Computed values

* a free-standing (100) film of 6 cation layers cut from polar orthorhombic (Pca21) ZrO2, polar axis c, 1×2 cell, bare, doped with 1 Be for Zr and 1 O vacancy per 51 Å² cell, dopants in the second cation layer: r²SCAN on r²SCAN+rVV10 geometries (remark: the same calculation in r2SCAN+rVV10 missed its lab check; the doped film is only metastable with the dopants in the middle; includes a rearrangement of a face with the dopants in the middle) segregation energy from the film's middle (negative if favorable) -0.675 eV per Be